Computed values

NiSb7Te6 (Cm), far pair by SevenNet-l3i5+D3(BJ) (machine-learned potential) (remark: doubtful) => pair interaction energy (negative = attractive) -0.283 eV
Zr13Re2Te12 (Cm), dopants far apart by HSE (remark: doubtful: it includes the strain energy of another functional's geometry) => pair interaction energy (negative = attractive) 0.919 eV
InGa5AlSb7 (Cm), close pair by r²SCAN+D3(BJ) => pair interaction energy (negative = attractive) -0.022 eV
B24C5As (Cm), pair in the middle configuration by AM05 (remark: doubtful: it includes the strain energy of another functional's geometry) => pair interaction energy (negative = attractive) 0.257 eV
La6Cu3Zn10In2Ga9 (P2), two solute atoms near each other by r²SCAN (remark: doubtful) => pair interaction energy (negative = attractive) 0.106 eV
Sc6WSi7 (P-1), close pair by HSE (remark: doubtful: it includes the strain energy of another functional's geometry) => pair interaction energy (negative = attractive) -0.182 eV
In2Al9GeAs2Sb10 (Cm), far pair by MACE-MPA-0 (machine-learned potential) => pair interaction energy (negative = attractive) 0.113 eV
ScTi7Ni4 (Cm), far pair by HISS (remark: doubtful: it includes the strain energy of another functional's geometry) => pair interaction energy (negative = attractive) -0.258 eV
Ca4Ta4SO13 (Pmma), dopants far apart by r²SCAN+rVV10 (remark: doubtful: it includes the strain energy of another functional's geometry) => pair interaction energy (negative = attractive) 0.416 eV
Mg5NiRh5P (C2/m), middle pair by HSE (remark: doubtful: it includes the strain energy of another functional's geometry) => pair interaction energy (negative = attractive) -0.020 eV
ZrRu17 (C2/m), close pair by optB88-vdW (remark: doubtful: it includes the strain energy of another functional's geometry) => pair interaction energy (negative = attractive) 0.228 eV
Sn3Ge6Si14P (P1), dopants far apart by r²SCAN (remark: doubtful) => pair interaction energy (negative = attractive) 0.685 eV